We ran DFT (r2SCAN) on Be incorporated on the Al sublattice (site 1 of 2) in D022 niobium trialuminide (3.7% Be) and found that its length of lattice vector a is 3.819 Å, its c lattice constant is 8.578 Å, its average of the 12 shortest interatomic distances from the doping site is 2.783 Å and its relative change in volume per atom is -0.806 %.
When H incorporated on the O sublattice (site 7 of 8) in ZrSrP2O8 (P-1, triclinic) (1 in 32) is calculated with hybrid DFT (HSE06), the computed widest gap in the density of states around EF is 4.279 eV, the computed occupied-unoccupied gap is 1.811 eV, the cell spin magnetic moment is 1 μB and the largest single-site spin moment (m_max) is 0.413 μB.
When a neutral Co-on-Ni antisite in Zr4CoNi (I422) (24-atom cell, from the pure elements) is calculated with SevenNet-0 (machine-learned potential), the E_f is 0.11 eV.
When a (110)-oriented surface of MoNb4 (I4/m, tetragonal) (10.3 Å film) is calculated with optB88-vdW, the electron work function is 3.33 eV.
We ran hybrid DFT (HSE06) on a (100)-oriented surface of BiGd2O2 (I4/mmm, tetragonal) (3.9 Å film) and found that its total magnetic moment per atom is 2.87 μ_B/atom.
When MnMgTeSe (Pmm2, orthorhombic) is calculated with DFT-PBEsol, the average volume per atom is 28.4 A^3/atom.
When HfNbCSn (P-3m1, trigonal) is calculated with DFT-PBEsol, the lowest zone-centre optic mode frequency (negative when imaginary) is 64.83 cm-1.
When W3TaS5Se3 (Cm, monoclinic) is calculated with r2SCAN+D3(BJ), the N(E) within ~0.4 eV of EF is 0.247 states/eV per atom.
When GaIrSr2O6 (C2/m, monoclinic) is calculated with vdW-DF2, the N(E) within ~0.4 eV of EF is 0.515 states/eV per atom, the electron spin polarization in an energy window around EF is -17.93 % and the largest single-site spin moment (m_max) is 0.642 μB.
We ran PET-OMat-S (machine-learned potential) on a neutral Ga-on-vanadium antisite defect in Ga4V2Sc (I4/mmm, tetragonal) (28-atom cell, from the pure elements) and found that its E_f is 0.98 eV.
When Ni4Fe5Mn (P4mm, tetragonal) is calculated with hybrid DFT (HSE06), the total magnetic moment per atom is 2.08 μ_B/atom.
When the (10-10) surface of Be3ZnCd2Se3Te3 (P31m) (18.3 Å film) is calculated with TM (remark: doubtful: it includes the strain energy of another functional's geometry), the γ_surf is 0.35 J/m2.
When a (001)-oriented surface of BiNiSe (P213, cubic) (6.1 Å film) is calculated with hybrid DFT (HSE06) (remark: doubtful: it includes the strain energy of another functional's geometry), the γ_surf is 0.38 J/m2.
When the (100) surface of NbNi2Al5 (I4/mmm) (7.9 Å film) is calculated with r2SCAN+rVV10, the N(E) within ~0.2 eV of EF is 0.334 states/eV per atom.
When a (100)-oriented surface of Pt3CoFe4 (I4/mmm, tetragonal) (3.8 Å film) is calculated with DFT-PBEsol, the electron work function is 5.01 eV.
We ran MACE-MPA-0 (machine-learned potential) on In6Ag7 (R-3m, rhombohedral) and found that its average volume per atom is 21.5 A^3/atom.
When a neutral H vacancy defect (2-fold site) in KH3Cu2P2O8F2 (C2/m, monoclinic) (36-atom cell) is calculated with hybrid DFT (HSE06) (remark: doubtful), the computed widest gap in the density of states around EF is 3.206 eV.
When a neutral Y-on-Ru antisite defect in Ir2RuY4 (R-3m, rhombohedral) (28-atom cell) is calculated with r2SCAN+SOC, the N(E) within ~0.4 eV of EF is 0.552 states/eV per atom.
When Ta2TiK3O9 (P-3m1, trigonal) is calculated with r2SCAN+rVV10, the N(E) within ~0.4 eV of EF is 0.368 states/eV per atom.
When a (010)-oriented surface of Ni3Fe2Mn (Amm2, orthorhombic) (5.2 Å film) is calculated with DFT (LDA), the electron work function is 4.56 eV.
When Zr incorporated on the Pt sublattice in 1T-platinum disulfide (1 in 9) is calculated with TASK, the computed widest gap in the density of states around EF is 0.961 eV and the computed occupied-unoccupied gap is 0.961 eV. Experimentally, undoped PtS2 (P-3m1) has a band gap of 0.95 eV (layer-type structure).
We ran DFT (r2SCAN) on Ga2Fe3Re3 (Pmmm, orthorhombic) and found that its length of lattice vector a is 3.174 Å, its b is 4.103 Å, its c lattice constant is 8.308 Å, its crystallographic density Dx is 13.29 g/cm3, its mean NN distance is 2.592 Å and its average nearest-neighbor distance around Ga (CN = 14) is 2.775 Å.
When Sn incorporated on the Cu sublattice in CuPt7 (Fm-3m, cubic) (1 in 4) is calculated with rev-vdW-DF2 (remark: doubtful), the N(E) within ~0.4 eV of EF is 1.091 states/eV per atom.
We ran DFT (r2SCAN) on AlGa4Ir (I4/mcm, tetragonal) and found that its length of lattice vector a is 6.443 Å and its c lattice constant is 9.595 Å.
We ran DFT (r2SCAN) on Pt incorporated on the Rh sublattice (site 2 of 2) in RhNb (P2/m, monoclinic) (1 in 12) and found that its N(E) within ~0.4 eV of EF is 0.899 states/eV per atom.
When CdHg2Zn2Se5 (Imm2) is calculated with SCAN+rVV10 (remark: doubtful: it includes the strain energy of another functional's geometry), the formation energy from the elements is -0.49 eV/atom.
We ran r2SCAN+D3(BJ) on a (010)-oriented surface of InZr5 (Cmmm, orthorhombic) (6.8 Å film) and found that its electron work function is 3.84 eV.
When SnAgAsTe3 (P21/m, monoclinic) is calculated with PET-OMAD-S (machine-learned potential), the K0 is 32 GPa.
We ran DFT-PBEsol on Si incorporated on the In sublattice (site 1 of 2) in InZn3CuS5 (P1, triclinic) (1 in 4) and found that its ΔE_sub is 1.52 eV.
We ran hybrid DFT (HSE06) on the (0001) surface of Mg3Bi2 (R-3c) (8.6 Å film) (remark: doubtful: it includes the strain energy of another functional's geometry) and found that its γ_surf is 0.44 J/m2.
We ran DFT-PBEsol on the (100) surface of Pb4SnTe5 (I4/mmm) (9.1 Å film) and found that its ionization potential is 4.54 eV.
We ran DFT-PBEsol on PbIr2Y5 (Fmmm, orthorhombic) and found that its length of lattice vector a is 10.88 Å, its b is 10.90 Å and its c lattice constant is 13.48 Å.